RPBE//rev-vdW-DF2 predicts that the reaction SiC(CH3)(CHC(CH3)(O))(O)* → acac* + Si* on Rh(100) (acac: acetylacetonate) (remark: the top lies below the separated reactants or products) has an activation energy (Ea) relative to the adsorbed reactant state of -0.02 eV.
CCSD(T)//ωB97X-D3(BJ) predicts that the reaction ZrCl4(CO)(g) + e⁻ → ZrCl4(g) + CO⁺(g) + 2e⁻ (remark: not checked against measurements) has a thermodynamic threshold energy at 0 K of 14.22 eV.
r2SCAN meta-GGA gives lead-doped R3m InGaZnO4 with a dopant concentration of 3.1×10²¹ cm⁻³ (25% of the gallium sites) (crystalline, separate Ga and Zn layers, periodic dopants (q = 0), undoped r2SCAN cell, w/o SOC) (remark: not checked against measurements; its carriers are neither clearly free nor bound; the conduction band edge is ill-defined) a dopant-induced shift of the lowest CBM sublevel of -0.942 eV, an unfolding weight of the lowest-energy CBM sublevel of 77 %, a ΔE of the second-lowest split CBM level (doped minus undoped) of 1.501 eV and a spectral weight of the second-lowest sublevel of the split CBM of 21 %.
HSE06 hybrid DFT predicts that aluminum replacing silicon neighboring boron replacing silicon in Si2N2O (Cmc21) (charge -1, spin 1/2, about C1 symmetry, nucleus: Si with 1 O at 1.62 Å and 3 N at 1.70 to 1.77 Å, 1.77 Å from the atom with the most spin) (remark: the isotropic part lacks core polarization) has a ²⁹Si isotropic hyperfine coupling constant of 30.8 MHz and an axial spin-dipolar term b of the ²⁹Si A-tensor (A∥ = a_iso + 2b) of 0.37 MHz.